Computed values

Ba3ScTi2O9 (space group Cmcm, no. 63); r2SCAN+U; shear modulus: 63 GPa; Young's modulus: 164 GPa
Zr (space group Fm-3m); r2SCAN; shear modulus: 33 GPa; Young's modulus: 88 GPa; vs measured: Zr (P63/mmc): shear modulus 35.2 GPa (298 K); Zr (hcp, P63/mmc): Young's modulus 96 GPa
Se5S (space group P1, no. 1); r2SCAN+rVV10; shear modulus: 10 GPa; Young's modulus: 24 GPa
MgTiPt2 (space group I4/mmm, no. 139); r2SCAN; shear modulus: 75 GPa; Young's modulus: 198 GPa
La8ScTi3Ru4O24 (space group P-1, no. 2); r2SCAN; shear modulus: 66 GPa; Young's modulus: 176 GPa
CsCl-type osmium monosilicide; r2SCAN; shear modulus: 147 GPa; Young's modulus: 383 GPa
Ti2IrSn (space group I4/mmm, no. 139); PBEsol; shear modulus: 60 GPa; Young's modulus: 157 GPa
ordered Ca4YNi8Ge0.5Si1.5 (space group P2_1/c, no. 14); r2SCAN; shear modulus: 47 GPa; Young's modulus: 123 GPa
CaGd3Tb4N8 (space group R-3m, no. 166); r2SCAN; shear modulus: 102 GPa; Young's modulus: 250 GPa
NdNiGe (space group Pnma, no. 62); r2SCAN; shear modulus: 44 GPa; Young's modulus: 113 GPa
MnAuSn (space group F-43m, no. 216); r2SCAN; shear modulus: 29 GPa; Young's modulus: 78 GPa
Cs2Ca6Au2SnSb3 (space group P4mm); r2SCAN+rVV10; shear modulus: 13 GPa; Young's modulus: 35 GPa
ScIr3Sn2 (space group P6/mmm, no. 191); r2SCAN; shear modulus: 81 GPa; Young's modulus: 210 GPa
KFe12Sn3Sb3 (space group P-62m, no. 189); r2SCAN; shear modulus: 34 GPa; Young's modulus: 88 GPa
K2MgAu9 (space group Pmm2); r2SCAN; shear modulus: 26 GPa; Young's modulus: 71 GPa
Pt4CuAg3 (space group P2/m, no. 10); r2SCAN+rVV10; shear modulus: 65 GPa; Young's modulus: 177 GPa
Hf2CuBi2 (space group I4/mmm, no. 139); r2SCAN+rVV10; shear modulus: 21 GPa; Young's modulus: 56 GPa
K3Na9BiNb3O16 (space group R3m, no. 160); r2SCAN; shear modulus: 17 GPa; Young's modulus: 46 GPa
Zr6Zn23Si (space group Fm-3m); r2SCAN; shear modulus: 69 GPa; Young's modulus: 173 GPa
FeW4(N3)23NBr (space group P1, no. 1); r2SCAN+rVV10; shear modulus: 5 GPa; Young's modulus: 13 GPa
tantalum triselenide (space group P2_1/m, no. 11); r2SCAN+D4; shear modulus: 25 GPa; Young's modulus: 63 GPa
Co7NiSi16 (space group Fm-3m, no. 225); r2SCAN; shear modulus: 82 GPa; Young's modulus: 217 GPa
Ni7Pd5 (space group C2/m, no. 12); r2SCAN; shear modulus: 66 GPa; Young's modulus: 177 GPa
CoNi2Ir5 (space group P-4m2, no. 115); r2SCAN; shear modulus: 159 GPa; Young's modulus: 405 GPa
Ti2Nb4N3Cl5F (space group Cm, no. 8); r2SCAN+D4; shear modulus: 16 GPa; Young's modulus: 42 GPa
stannite Ag2CdGeSe4; r2SCAN; shear modulus: 14 GPa; Young's modulus: 39 GPa
PrNiGe2 (space group Cmcm); r2SCAN; shear modulus: 55 GPa; Young's modulus: 141 GPa
Zr4Ge4Si (space group Pmmn, no. 59); r2SCAN; shear modulus: 79 GPa; Young's modulus: 196 GPa
Ti4Co7Si6 (space group Im-3m); r2SCAN; shear modulus: 131 GPa; Young's modulus: 325 GPa
barium thiosilicate (space group P2_1/m, no. 11); r2SCAN+rVV10; shear modulus: 20 GPa; Young's modulus: 50 GPa
ordered MnCoNiSn0.5Ge0.5 (space group Amm2, no. 38); r2SCAN; shear modulus: 75 GPa; Young's modulus: 194 GPa
Mg2CdF6 (space group Pbcn, no. 60); r2SCAN+rVV10; shear modulus: 36 GPa; Young's modulus: 93 GPa